Computed values

compound & space group & system & functional & remark & result \\
\hline
Zn₆SeSTe₄ & I222, No. 23 & - & DFT-HSE06 & - & mass per unit volume 5.891 g/cm³; mean NN distance 2.564 angstrom; lattice constant a 4.256 angstrom; b-axis length 7.111 angstrom; unit-cell edge length c 18.88 angstrom; d$_{avg}$ (Zn site to first-shell neighbours) 2.584 angstrom \\
Ni$_8$V$_3$Nb & Immm & - & PET-OMat-S (machine-learned potential) & - & Θ$_D$ (elastic) 327.9 K \\
TaSi & I4$_1$md & - & DFT-PBEsol & without LO-TO splitting & highest-frequency Γ mode without LO–TO splitting 394 cm⁻¹ \\
CrMoCo8 & P4/m & - & PET-OMat-S (machine-learned potential) & without LO-TO splitting & highest-frequency Γ mode without LO–TO splitting 244 cm⁻¹ \\
Ag4SnSb & C2/m & - & DFT (LDA) & doubtful: it includes the strain energy of another functional's geometry & formation energy per atom 0.05 eV atom⁻¹ \\
AlGa$_3$P$_2$As$_2$ & P3m1 & uniaxial [1-100] strain of +2.4% & DFT-r2SCAN & - & average volume per atom 21.8 Å^3/atom \\
SnSb$_2$S$_2$Te$_2$ & R3m & - & vdW-DF-cx & doubtful: it includes the strain energy of another functional's geometry & formation energy per atom -0.28 eV atom⁻¹ \\
CuAlSe2 & P42/m & +2.25% biaxial strain in the (001) plane, other dimensions held & DFT-PBEsol & - & strain energy E$_s$ 2.117 meV/atom; half-trace of the in-plane stress tensor (compression negative) 0.547 GPa \\